Calculated properties

thermal atomic layer deposition of Rh on Rh(111) using RhH(PF3)4, O3 and H2, pulsed in that order, doses: 10 Pa for 2 s then 100 Pa for 10 s then 100 Pa for 10 s, with 5 s purges by a mean-field microkinetic model on r2SCAN+rVV10//rev-vdW-DF2 (worse than guessing on published processes) (remark: this model missed its lab check; the slab's lower magnetic state isn't used; unlimited, CVD-like growth from an endless supply of gas, with solid Rh2P favoured; the precursor alone deposits more if its residues can form a compound; not yet steady) => net number of Rh atoms deposited per unit area per cycle at 200 °C 0.33 atoms/nm²